a-HfO2 (6.7 OH/nm²), surface Hf atom (bonded to 6 O, and to Cl of the adsorbate; 3.0 Å below the adsorbate-free surface's top heavy atom) beside intact adsorbed AlMeCl2, coverage 0.84 × 10¹⁴ cm⁻² | HSE06 ΔSCF on r2SCAN+rVV10 geometries (remark: its lab check passed, but had no case like this; one small patch, and a learned potential made the glass; partly dissociated, with a bond stretched by over 18%; its calibration, in a metal, may not carry over; less sure for a transition metal in a compound) | Hf 4f7/2 binding energy (referenced to the vacuum level of the adsorbate-free surface, calibrated to one measured line) 21.02 eV